Simulation summary

CdHgSeTe (R3m); r2SCAN; energy of formation: -0.4 eV per atom
strontium monoxide (P6₃/mmc), wurtzite starting geometry; LDA; energy of formation: -3.0 eV per atom [observed: SrO (NaCl type, Fm-3m): formation enthalpy -592 kJ/mol, or -3.068 eV/atom (298 K)]
ordered PdTeSe₀.₅S₀.₅ (Pm); PET-MAD-S 1.6 (machine-learned potential); energy of formation: -0.3 eV per atom
TiS (F-43m); MACE-MPA-0 (machine-learned potential); energy of formation: -1.0 eV per atom [observed: TiS (P63/mmc): formation enthalpy -65 kcal/mol (298 K)]
ordered Mg₀.₅Zn₀.₅O (P3m1); LDA; energy of formation: -2.5 eV per atom
MoZrSi₄ (P2); revTPSS (remark: doubtful: it includes the strain energy of another functional's geometry); energy of formation: -0.6 eV per atom
In3GaSb4 (P3m1); PBE (remark: doubtful: it includes the strain energy of another functional's geometry); energy of formation: -0.1 eV per atom
BiSbTe₃ (Cm); LDA (remark: doubtful: it includes the strain energy of another functional's geometry); energy of formation: -0.1 eV per atom
ordered AlAs₀.₅Sb₀.₅ (R3m); MACE-MPA-0 (machine-learned potential); energy of formation: -0.3 eV per atom
ordered YIn₀.₅Al₀.₅N₂ (P2/m); PBEsol; energy of formation: -1.1 eV per atom
Ti4Co7Ge6 (Im-3m); PET-OMat-S (machine-learned potential); energy of formation: -0.5 eV per atom
Cd2AsCl (P3m1); PBEsol+D3(BJ) (remark: doubtful: it relaxed to a cell whose proportions differ from the given one's by over 8%); energy of formation: -0.3 eV per atom
Al₁₅ZrEu₄ (R-3m); PBE+U; energy of formation: -0.2 eV per atom
TiTa2NbN4 (R3m); PBE; energy of formation: -1.1 eV per atom
SnInAg₆ (P4/mmm); revPBE; energy of formation: 0.0 eV per atom
MgCu2SnTe4 (I-4); PET-MAD-S 1.6 (machine-learned potential); energy of formation: -0.4 eV per atom
MgCdZnTe3 (P3m1); r2SCAN; energy of formation: -0.7 eV per atom
HfTaNbSe6 (P3m1); r²SCAN+rVV10 (remark: doubtful: it includes the strain energy of another functional's geometry); energy of formation: -1.1 eV per atom
IrMn₄Li₇O₁₂ (C2); r2SCAN; energy of formation: -2.1 eV per atom
ordered SrZrTe₀.₅Se₂.₅ (Amm2); MACE-MPA-0 (machine-learned potential); energy of formation: -1.4 eV per atom
Sn₂CuCd₃O₈ (Pm); SevenNet-l3i5 (machine-learned potential); energy of formation: -1.2 eV per atom
ZrTiSi4 (Amm2); PET-OMat-S (machine-learned potential); energy of formation: -0.6 eV per atom
WVGe₂Si₂ (Amm2); PBE; energy of formation: -0.2 eV per atom
PbC (R-3m); SCAN (remark: doubtful: it includes the strain energy of another functional's geometry); energy of formation: 1.0 eV per atom